Hg2STe3Zn2 (Pmmm) / LDA (remark: doubtful: it includes the strain energy of another functional's geometry) / formation enthalpy: -0.1 eV per atom
Cl2CoO2Pb2 (I4/mmm) / r²SCAN+rVV10 / formation enthalpy: -1.3 eV per atom